cation–anion codoped Pca2₁ HfO₂ (Nb on 12.5% of cation sites, N on 6.25% of anion sites) (zero stress, single Hf₂₈Nb₄O₆₀N₄ SQS, homogeneous polarization switching via Pbcm, O ions crossing the cation planes) was studied in r2SCAN+rVV10 (remark: this method missed its lab check; real films switch at far lower fields), where its intrinsic coercive field from the path's steepest slope (forward) equals 17.0 MV/cm and its intrinsic coercive field from the path's steepest slope (backward) equals 16.3 MV/cm.
Within r2SCAN+rVV10, titanium-doped Hf₀.₅Zr₀.₅O₂ in the polar Pca2_1 phase, Ti on 6.25% of cation sites (biaxially strained (-2%) (001) film, single Hf₁₅Zr₁₅Ti₂O₆₄ SQS, coherent polarization reversal through the tetragonal structure) (remark: this method missed its lab check; real films switch at far lower fields) is found to have an intrinsic coercive field from the path's steepest slope (forward) of 13.9 MV/cm and an intrinsic coercive field from the path's steepest slope (backward) of 15.8 MV/cm.
wz-GaN with a cation-site Sc concentration of 41.7% ((0001) film, +1% biaxial strain, Ga₂₈Sc₂₀N₄₈ SQS cell, homogeneous polarization switching via the h-BN-like structure) was studied in r²SCAN (remark: the same calculation in r2SCAN+rVV10 missed its lab check; real films switch at far lower fields), where its intrinsic coercive field from the path's steepest slope (forward) equals 18.2 MV/cm and its intrinsic coercive field from the path's steepest slope (backward) equals 18.3 MV/cm.
Within PBEsol, columnar-ordered Mg-substituted wurtzite ZnO (Mg on 50% of cation sites, filled columns parallel to the c axis) (no applied stress, Zn₂₄Mg₂₄O₄₈ supercell, polarization reversed uniformly by way of the layered hexagonal phase) (remark: the same calculation in r2SCAN+rVV10 missed its lab check; real films switch at far lower fields) is found to have an intrinsic coercive field from the path's steepest slope (forward) of 10.8 MV/cm and an intrinsic coercive field from the path's steepest slope (backward) of 10.8 MV/cm.
Within r²SCAN, Hf₀.₅Zr₀.₅O₂ (polar orthorhombic, Pca2_1) co-doped with Gd on 3.12% and Ga on 3.12% of cation sites, with charge-compensating vacancies on 1.56% of the O sublattice (unstressed, one Hf₁₅Zr₁₅GdGaO₆₃ SQS, uniform polarization inversion, polar → tetragonal → reversed polar) (remark: the same calculation in r2SCAN+rVV10 missed its lab check; real films switch at far lower fields) is found to have an intrinsic coercive field from the path's steepest slope (forward) of 10.4 MV/cm and an intrinsic coercive field from the path's steepest slope (backward) of 5.5 MV/cm.
wurtzite AlN with Sc on 41.7% of the cation sites ((0001) film at -2% biaxial strain, one quasi-random Al28Sc20N48 cell, uniform polarization reversal through the layered hexagonal structure) was studied in PBEsol (remark: the same calculation in r2SCAN+rVV10 missed its lab check; real films switch at far lower fields), where its intrinsic coercive field from the path's steepest slope (forward) equals 22.9 MV/cm and its intrinsic coercive field from the path's steepest slope (backward) equals 23.1 MV/cm.
the polar Pca2₁ phase of ZrO₂ with 3.12 cat.% Sr and compensating vacancies on 1.56% of O sites (biaxially strained (-1%) (001) film, single Zr₃₁SrO₆₃ SQS, coherent polarization reversal through the tetragonal structure) was studied in r²SCAN (remark: the same calculation in r2SCAN+rVV10 missed its lab check; real films switch at far lower fields), where its intrinsic coercive field from the path's steepest slope (forward) equals 8.4 MV/cm and its intrinsic coercive field from the path's steepest slope (backward) equals 4.4 MV/cm.
polar orthorhombic (Pca21) ZrO2 with Ca on 3.12% of the cation sites and compensating vacancies on 1.56% of the O sites ((001) film at +1% biaxial strain, one quasi-random Zr31CaO63 cell, uniform polarization reversal with oxygen crossing the cation planes, through Pbcm) was studied in r2SCAN+rVV10 (remark: this method missed its lab check; real films switch at far lower fields), where its intrinsic coercive field from the path's steepest slope (forward) equals 14.6 MV/cm and its intrinsic coercive field from the path's steepest slope (backward) equals 14.5 MV/cm.
cerium-doped HfO₂ in the polar Pca2_1 phase, Ce on 3.12% of cation sites (unstressed, one Hf₃₁CeO₆₄ SQS, uniform polarization inversion, polar → tetragonal → reversed polar) was studied in r²SCAN (remark: the same calculation in r2SCAN+rVV10 missed its lab check; real films switch at far lower fields), where its intrinsic coercive field from the path's steepest slope (forward) equals 18.0 MV/cm and its intrinsic coercive field from the path's steepest slope (backward) equals 18.1 MV/cm.
the polar Pca2₁ phase of ZrO₂ with 6.25 cat.% Al and compensating vacancies on 1.56% of O sites (biaxially strained (-2%) (001) film, single Zr₃₀Al₂O₆₃ SQS, coherent polarization reversal through the tetragonal structure) was studied in r²SCAN (remark: the same calculation in r2SCAN+rVV10 missed its lab check; real films switch at far lower fields), where its intrinsic coercive field from the path's steepest slope (forward) equals 10.6 MV/cm and its intrinsic coercive field from the path's steepest slope (backward) equals 6.1 MV/cm.
Within r²SCAN, cation–anion codoped Pca2₁ ZrO₂ (Y on 3.12% of cation sites, F on 1.56% of anion sites) (no applied stress, Zr₃₁YO₆₃F quasirandom supercell (one configuration), homogeneous reversal via polar-spacer layer interchange) (remark: the same calculation in r2SCAN+rVV10 missed its lab check; real films switch at far lower fields) is found to have an intrinsic coercive field from the path's steepest slope (forward) of 9.9 MV/cm and an intrinsic coercive field from the path's steepest slope (backward) of 8.4 MV/cm.
titanium-doped HfO₂ in the polar Pca2_1 phase, Ti on 6.25% of cation sites ((111) thin film, in-plane biaxial strain +1%, one Hf₃₀Ti₂O₆₄ quasirandom supercell, homogeneous ferroelectric switching along the polar/spacer layer-exchange path) was studied in r²SCAN (remark: the same calculation in r2SCAN+rVV10 missed its lab check; real films switch at far lower fields), where its intrinsic coercive field from the path's steepest slope (forward) equals 8.5 MV/cm and its intrinsic coercive field from the path's steepest slope (backward) equals 8.5 MV/cm.
the polar Pca2₁ phase of HfO₂ with 3.12 cat.% Ca and compensating vacancies on 1.56% of O sites ((001)-oriented film at +2% epitaxial strain, biaxial, one Hf₃₁CaO₆₃ special quasirandom structure, uniform switching through the Pbcm phase, oxygen ions passing through the cation planes) was studied in r²SCAN (remark: the same calculation in r2SCAN+rVV10 missed its lab check; real films switch at far lower fields), where its intrinsic coercive field from the path's steepest slope (forward) equals 18.5 MV/cm and its intrinsic coercive field from the path's steepest slope (backward) equals 18.5 MV/cm.
Within r²SCAN, the polar Pca2₁ phase of ZrO₂ with 6.25 cat.% Bi and compensating vacancies on 1.56% of O sites (unstressed, one Zr₃₀Bi₂O₆₃ SQS, uniform polarization inversion, polar → tetragonal → reversed polar) (remark: the same calculation in r2SCAN+rVV10 missed its lab check; real films switch at far lower fields) is found to have an intrinsic coercive field from the path's steepest slope (forward) of 9.5 MV/cm and an intrinsic coercive field from the path's steepest slope (backward) of 4.3 MV/cm.
Within PBEsol, Pca2₁ HfO₂ ((001) film, biaxial strain ε = -1%, uniform switching, oxygen passing through the cation planes via the Pbcm structure) (remark: the same calculation in r2SCAN+rVV10 missed its lab check; real films switch at far lower fields) is found to have an intrinsic coercive field from the path's steepest slope (forward) of 18.5 MV/cm and an intrinsic coercive field from the path's steepest slope (backward) of 18.5 MV/cm.
Within r²SCAN, polar orthorhombic (Pca21) HfO2 with Si on 6.25% of the cation sites ((001) film at -1% biaxial strain, one quasi-random Hf30Si2O64 cell, uniform polarization reversal through the tetragonal structure) (remark: the same calculation in r2SCAN+rVV10 missed its lab check; the tetragonal structure is distorted; real films switch at far lower fields) is found to have an intrinsic coercive field from the path's steepest slope (forward) of 13.1 MV/cm and an intrinsic coercive field from the path's steepest slope (backward) of 20.2 MV/cm.